DFT results

Crystal & Method & Remark & Result \\
\hline
P4/nmm ZrSiSe(001) on Aea2 Si2CN4(100) & r²SCAN+rVV10 & - & shortest distance across the interface 3.26 Å; interface dipole barrier 0.05 eV \\
NiAl(110) coating on Ta-ended ε-Fe2N-structured Ta$_2$N(10$\bar{1}$1) & r²SCAN+rVV10 & - & separation work 4.04 J m-2; adhesion work (no more than twice the surface energy of the metal) 4.00 J m-2; contact angle θ 0 degrees; vertical distance across the interface 1.70 Å \\
RuAl(110) coating on sinoite-structured Si$_2$N$_2$O(110) & r²SCAN+rVV10 & - & vertical distance across the interface 1.86 Å \\
Pbcm CaNb2O4(010) on Pbcn MgNb2O6(100) & r²SCAN+rVV10 & - & ideal work of separation (W$_{sep}$) 3.01 J m-2; shortest distance across the interface 2.01 Å; interface dipole barrier 0.27 eV \\
HfN on H-terminated diamond(001) & r²SCAN with HSE06 band edges & this method failed its lab check & n-SBH 2.99 eV; p-SBH 2.30 eV \\
cubic BeS(100)/cubic BAs(100) stack, coincidence cell 3 & r²SCAN+rVV10 with HSE06 band edges & this method missed its lab check & ΔE$_v$ (BeS relative to BAs) -1.73 eV; ΔE$_c$ (BeS relative to BAs) 0.59 eV \\
hexagonal Cr$_2$AlC(10$\bar{1}$0) contact to monoclinic Ga$_2$O$_3$(100) & r²SCAN+rVV10 with HSE06 band edges & this method failed a lab check: a barrier's change between two metals on one substrate & n-SBH 0.20 eV; p-SBH 3.97 eV \\
cubic CrN(100) covered by defect chalcopyrite ZnAl$_2$Te$_4$(100) & r²SCAN+rVV10 & - & ideal work of separation (W$_{sep}$) 0.33 J m-2; shortest distance across the interface 2.88 Å; interface dipole barrier 0.74 eV \\
chalcopyrite MgGeAs$_2$(110) covered by tetragonal AgInS$_2$(110) & r²SCAN+rVV10 & - & ideal work of adhesion 1.41 J m-2; minimum film–substrate interatomic distance 2.30 Å; interface dipole potential step 0.33 eV \\
BaSi/HfO$_2$ stack & DFT-r2SCAN & a learned potential made the glass & vacuum WF of the gate electrode with the dielectric removed 2.311 eV; unrelaxed work of adhesion 1.995 J m-2 \\
tetragonal Ga$_2$AsP(100) [zincblende (110)] covered by tetragonal AlInP$_2$(112) [zincblende (110)], coincidence cell 3 & r²SCAN+rVV10 & - & ideal work of adhesion 2.04 J m-2; minimum film–substrate interatomic distance 2.34 Å; interface dipole potential step -0.12 eV \\
KNbO$_3$/SrSn$_{0.5}$Ti$_{0.5}$O$_3$, strained to GdScO$_3$ (001) & a dielectric-dependent hybrid + SOC & - & ΔE$_v$ (KNbO$_3$ relative to SrSn$_{0.5}$Ti$_{0.5}$O$_3$) 0.317 eV; calculated E$_g$(KNbO$_3$) 2.932 eV; calculated E$_g$(SrSn$_{0.5}$Ti$_{0.5}$O$_3$) 5.210 eV \\
ZrSe$_2$/WS$_2$ heterobilayer & r²SCAN+rVV10 with HSE06 band edges & this method failed a lab check: barrier for holes & ΔE$_v$ (WS$_2$ relative to ZrSe$_2$) 0.117 eV \\
cubic BAs(110) covered by hexagonal NbN(10$\bar{1}$0) & r²SCAN+rVV10 & this method failed a lab check: work of separation & ideal work of separation (W$_{sep}$) 0.73 J m-2 \\
rhombohedral Al$_2$O$_3$(01$\bar{1}$2)/α-AlAsO$_4$(01$\bar{1}$2) stack & r²SCAN+rVV10 with HSE06 band edges & - & ΔE$_v$ (Al$_2$O$_3$ relative to AlAsO$_4$) 0.66 eV; ΔE$_c$ (Al$_2$O$_3$ relative to AlAsO$_4$) 2.63 eV \\
Re on 4H-SiC(0001) & DFT-r2SCAN & - & γ$_{int}$ 1.84 J m-2 \\
cubic ZnSe(110) covered by cubic NdB$_6$(111) & r²SCAN+rVV10 & this method failed a lab check: work of separation & ideal work of separation (W$_{sep}$) 0.50 J m-2 \\
AlP/GaAs$_{0.125}$P$_{0.875}$, strained to GaAs$_{0.125}$P$_{0.875}$ (001) & HSE06 + SOC & - & ΔE$_c$ (GaAs$_{0.125}$P$_{0.875}$ relative to AlP) 0.603 eV; ΔE$_v$ (AlP relative to GaAs$_{0.125}$P$_{0.875}$) -0.702 eV; calculated E$_g$(AlP) 2.248 eV; calculated E$_g$(GaAs$_{0.125}$P$_{0.875}$) 2.149 eV \\
P63/mmc AuSn(10-10) on P6/mmm SrAg5(10-10) & r²SCAN+rVV10 & - & ideal work of separation (W$_{sep}$) 1.84 J m-2; shortest distance across the interface 2.87 Å; CPD 1.27 eV \\
tetragonal HfO$_2$(101) covered by hexagonal Co(0001) & r²SCAN+rVV10 & this method failed a lab check: work of separation & ideal work of separation (W$_{sep}$) 1.35 J m-2 \\
α-Ga$_2$O$_3$(0001)–ZrZn$_2$ interface & DFT-r2SCAN & - & γ$_{int}$ -3.39 J m-2 \\
Al0.875Ga0.125As/Al0.375Ga0.625As on AlAs(001) & HSE06 + SOC & - & ΔE$_c$ (Al$_{0.375}$Ga$_{0.625}$As relative to Al$_{0.875}$Ga$_{0.125}$As) 0.108 eV; ΔE$_v$ (Al$_{0.875}$Ga$_{0.125}$As relative to Al$_{0.375}$Ga$_{0.625}$As) -0.304 eV; calculated E$_g$(Al$_{0.875}$Ga$_{0.125}$As) 1.983 eV; calculated E$_g$(Al$_{0.375}$Ga$_{0.625}$As) 1.786 eV \\
tetragonal CrO$_2$(100) contact to TiO$_2$(100) [P4$_2$/mnm] & r²SCAN+rVV10 with HSE06 band edges & this method failed a lab check: a barrier's change between two metals on one substrate & n-SBH 2.26 eV; p-SBH 1.11 eV \\
trigonal Si$_3$N$_4$(10$\bar{1}$0) covered by orthorhombic AlInN$_2$(100) [wurtzite (11-20)] & r²SCAN+rVV10 & - & ideal work of separation (W$_{sep}$) 3.30 J m-2; shortest distance across the interface 1.65 Å; interface dipole barrier -0.48 eV \\
PbSnO3/KTa0.75Nb0.25O3 on NdScO3(001) & a dielectric-dependent hybrid + SOC & this method failed a lab check: barrier for electrons & ΔE$_c$ (KTa$_{0.75}$Nb$_{0.25}$O$_3$ relative to PbSnO$_3$) -0.228 eV \\
Cmcm NbB(001) on P3121 GaPO4(0001) & r²SCAN+rVV10 & - & shortest distance across the interface 2.02 Å \\
MoSc/ZrO$_2$ stack & r²SCAN with HSE06 band edges & a learned potential made the glass; doubtful & p-SBH 4.302 eV \\
AlSb(110)–Pt$_7$Cu interface & r²SCAN with HSE06 band edges & this method failed its lab check & n-SBH 0.95 eV; p-SBH 0.62 eV \\
GaN–La$_{0.6}$Y$_{0.4}$O$_{0.91}$N$_{0.39}$ interface & r²SCAN with hybrid band edges & a learned potential made the glass & valence-band offset ΔE$_v$ (barrier for holes from GaN into La$_{0.6}$Y$_{0.4}$O$_{0.91}$N$_{0.39}$) -0.727 eV \\
crystalline HfWN$_2$/ZrO$_2$ stack, with 4.5 O/nm² at the interface & DFT-r2SCAN & a learned potential made the glass; this method failed its lab check & effective work function 4.244 eV \\
rhombohedral MgTiO$_3$(01$\bar{1}$2) covered by orthorhombic Ca$_2$Sn(001) & r²SCAN+rVV10 & - & ideal work of separation (W$_{sep}$) 1.11 J m-2; shortest distance across the interface 2.21 Å; interface dipole barrier -0.03 eV \\
Ag(111) coating on Ti-ended orthorhombic perovskite-structured CaTiO$_3$(010) & r²SCAN+rVV10 with HSE06 band edges & - & n-SBH 0.41 eV \\